Computed values

formula & symmetry & functional & result \\
\hline
scheelite-type lanthanum arsenate & - & PBEsol0 & atomic volume 13 Å³ per atom \\
Mg3CdS4 & P-4m2, No. 115 & SG4 & frequency of the lowest Γ-point optical mode (negative values denote imaginary frequencies) 56.50 cm^-1 \\